HSE12s gives Al4CoTa2 (space group Cm) a DOS within ~0.2 eV of EF of 0.226 states/eV per atom, a DOS spin polarization near EF of 13.52 % and a maximum local spin moment of 1.970 Bohr magnetons.